First-principles data

r²SCAN+rVV10 run on Si(100)-(2×1):H with one H per dimer atom, reaction Si-H* + HfCp2Cl2 → Si-Cl* + HfH(C5H5)2Cl (HfCp2Cl2 = dichlorobis(cyclopentadienyl)hafnium), cell footprint 1.18 nm² finished: product-state length of the newly formed Si–Cl bond = 2.08 Å